Computed values

C₁₄H₁₅BrClN₃O₃ (P1̄) | r2SCAN+rVV10 | dNN(H–O): 1.04 angstrom | dNN(C–H): 1.08 angstrom | dNN(C–O): 1.22 angstrom | dNN(C–N): 1.31 angstrom | minimum C–C interatomic distance: 1.35 angstrom | dNN(C–Cl): 1.72 angstrom
fcc elemental lithium | r2SCAN | minimum Li–Li interatomic distance: 3.10 angstrom
Y6Se3S2 (C2/m) | r2SCAN | dNN(Y–S): 2.72 angstrom | dNN(Y–Se): 2.86 angstrom
ScAgAl (P-62m) | r2SCAN | dNN(Ag–Al): 2.66 angstrom | dNN(Sc–Ag): 2.88 angstrom
MgFe₂(PO₄)₂(OH)₂·8H₂O (P1̄) | r2SCAN+U | dNN(H–O): 0.97 angstrom | dNN(P–O): 1.53 angstrom | dNN(Fe–O): 1.96 angstrom | dNN(Mg–O): 2.04 angstrom
La₃Mg₄In₄ (Immm) | r2SCAN | dNN(Mg–In): 2.89 angstrom | dNN(La–In): 3.40 angstrom
Mg3HfTi2N6 (C2/m) | r2SCAN | dNN(Ti–N): 2.10 angstrom | dNN(Hf–N): 2.16 angstrom | dNN(Mg–N): 2.17 angstrom
C₂₂H₂₀N₂O₃ (P1) | r2SCAN+rVV10 | dNN(C–H): 1.08 angstrom | dNN(O–N): 1.22 angstrom | minimum C–C interatomic distance: 1.38 angstrom | dNN(C–N): 1.40 angstrom
Y3Ga5 (Pnma) | r2SCAN | minimum Ga–Ga interatomic distance: 2.59 angstrom | dNN(Y–Ga): 2.85 angstrom
YNi₆Pt₆ (Immm) | r2SCAN | minimum Ni–Ni interatomic distance: 2.46 angstrom | dNN(Ni–Pt): 2.54 angstrom | dNN(Y–Pt): 2.93 angstrom
ScPt (Cmcm) | r2SCAN | dNN(Sc–Pt): 2.70 angstrom
Ca₄Rh₂CuZn (P6̄m2) | r2SCAN+rVV10 | dNN(Rh–Cu): 2.42 angstrom | dNN(Rh–Zn): 2.42 angstrom | dNN(Ca–Rh): 3.01 angstrom